At the r2SCAN + SOC level, holes in lithium hexafluorophosphate (R3̄, no. 148) (remark: The holes are so heavy that they may hop rather than move in bands, which the calculation assumes) shows a Seebeck coefficient at 300 K and a carrier concentration of 1e+18 cm⁻³ of 913 μV K⁻¹, a Seebeck coefficient at 300 K and a carrier concentration of 1e+19 cm⁻³ of 714 μV K⁻¹, a Seebeck coefficient at 300 K and a carrier concentration of 1e+20 cm⁻³ of 516 μV K⁻¹ and a Seebeck coefficient at 300 K and a carrier concentration of 1e+21 cm⁻³ of 316 μV K⁻¹.